Computed values

Formula & Symmetry & measured & Method & Result \\
\hline
Ir$_6$Sn$_5$B$_2$ & P$\bar{6}$2m & - & r²SCAN & theoretical density 13.69 g/cc; energy relative to competing phases -3 meV atom⁻¹; cohesion energy 5.80 eV atom⁻¹; density of states at the Fermi level 0.19 per eV per atom \\
Ba(O$_2$)$_2$ & C2/c & - & r²SCAN & theoretical density 4.63 g/cc; energy relative to competing phases 58 meV atom⁻¹; cohesion energy 3.89 eV atom⁻¹ \\
Al(SeH)Se & Pm & - & r²SCAN & theoretical density 3.32 g/cc; energy relative to competing phases 4 meV atom⁻¹; cohesion energy 3.38 eV atom⁻¹ \\
CaLaGe$_2$ & Amm2 & - & r²SCAN & theoretical density 5.21 g/cc; energy relative to competing phases 44 meV atom⁻¹; cohesion energy 4.27 eV atom⁻¹; density of states at the Fermi level 0.65 per eV per atom \\
La3Ge & P42/n & - & PBEsol & theoretical density 6.85 g/cc; energy relative to competing phases 1 meV atom⁻¹; density of states at the Fermi level 1.11 per eV per atom \\
Cu$_4$MnSe$_4$ & I$\bar{4}$2m & - & r²SCAN & theoretical density 5.95 g/cc; energy relative to competing phases 22 meV atom⁻¹; cohesion energy 3.56 eV atom⁻¹; density of states at the Fermi level 0.47 per eV per atom \\
Hf$_4$TaOs$_5$ & P4/mmm & - & r²SCAN & theoretical density 18.24 g/cc; energy relative to competing phases 22 meV atom⁻¹; cohesion energy 8.08 eV atom⁻¹; density of states at the Fermi level 0.28 per eV per atom \\
chalcopyrite CuGaS$_2$ & - & density = 4.4 g/cm³ (gallite) & r²SCAN+rVV10 & theoretical density 4.46 g/cc; energy relative to competing phases -67 meV atom⁻¹; cohesion energy 4.04 eV atom⁻¹ \\
Ba$_2$Mg$_3$H$_{10}$ & C2/m & - & r²SCAN & theoretical density 3.12 g/cc; energy relative to competing phases -2 meV atom⁻¹; cohesion energy 2.64 eV atom⁻¹ \\
LaVOTe$_2$ & C2/m & - & r²SCAN+rVV10 & theoretical density 6.76 g/cc; energy relative to competing phases 52 meV atom⁻¹; cohesion energy 5.31 eV atom⁻¹; density of states at the Fermi level 0.40 per eV per atom \\
NbRh4In3 & I4/mmm & - & r²SCAN & theoretical density 10.78 g/cc; energy relative to competing phases -10 meV atom⁻¹; cohesion energy 4.94 eV atom⁻¹; density of states at the Fermi level 0.21 per eV per atom \\
NiAs-type IrSb & - & - & r²SCAN & theoretical density 13.34 g/cc; energy relative to competing phases 95 meV atom⁻¹; cohesion energy 5.07 eV atom⁻¹; density of states at the Fermi level 0.45 per eV per atom \\
half-Heusler MgNiBi & F$\bar{4}$3m & - & r²SCAN & theoretical density 8.14 g/cc; energy relative to competing phases -22 meV atom⁻¹; cohesion energy 3.09 eV atom⁻¹; density of states at the Fermi level 0.48 per eV per atom \\
Hf$_2$TiC$_3$ & P$\bar{3}$m1 & - & r²SCAN & theoretical density 10.40 g/cc; energy relative to competing phases 40 meV atom⁻¹; cohesion energy 7.72 eV atom⁻¹; density of states at the Fermi level 0.13 per eV per atom \\
filled skutterudite LaRu$_4$Sb$_{12}$ & - & - & r²SCAN & theoretical density 8.18 g/cc; energy relative to competing phases -28 meV atom⁻¹; cohesion energy 3.92 eV atom⁻¹; density of states at the Fermi level 0.49 per eV per atom \\
Ta$_2$ReOs & Fm$\bar{3}$m & - & r²SCAN & theoretical density 19.12 g/cc; energy relative to competing phases 28 meV atom⁻¹; cohesion energy 8.32 eV atom⁻¹; density of states at the Fermi level 0.61 per eV per atom \\
Fe$_6$CoGe & R3m & - & r²SCAN & theoretical density 8.26 g/cc; energy relative to competing phases 25 meV atom⁻¹; cohesion energy 4.65 eV atom⁻¹; density of states at the Fermi level 0.57 per eV per atom \\
Re$_2$Be & I4/mcm & - & revTPSS & theoretical density 17.72 g/cc; density of states at the Fermi level 0.44 per eV per atom \\
Mg$_2$AlCr$_3$S$_8$ & R$\bar{3}$m & - & r²SCAN & theoretical density 3.08 g/cc; energy relative to competing phases 1 meV atom⁻¹; cohesion energy 4.22 eV atom⁻¹ \\
ilmenite CdTiO$_3$ & R$\bar{3}$ & density = 5.8 g/cm³ (ilmenite) & r²SCAN & theoretical density 5.85 g/cc; energy relative to competing phases -27 meV atom⁻¹; cohesion energy 5.40 eV atom⁻¹ \\
Y2PtZn & P21/m & - & r²SCAN & theoretical density 8.04 g/cc; energy relative to competing phases -2 meV atom⁻¹; cohesion energy 4.73 eV atom⁻¹; density of states at the Fermi level 0.74 per eV per atom \\
Ti$_3$CN$_2$ & P$\bar{3}$m1 & - & r²SCAN & theoretical density 5.24 g/cc; energy relative to competing phases 11 meV atom⁻¹; cohesion energy 6.85 eV atom⁻¹; density of states at the Fermi level 0.36 per eV per atom \\
Na$_2$Sb$_4$O$_7$ & C2/c & density = 4.58 g/cm³ & r²SCAN & theoretical density 4.49 g/cc; energy relative to competing phases -11 meV atom⁻¹; cohesion energy 4.05 eV atom⁻¹ \\
Fe$_6$Ga$_2$B & P$\bar{3}$m1 & - & r²SCAN & theoretical density 7.68 g/cc; energy relative to competing phases 118 meV atom⁻¹; cohesion energy 4.47 eV atom⁻¹; density of states at the Fermi level 0.49 per eV per atom \\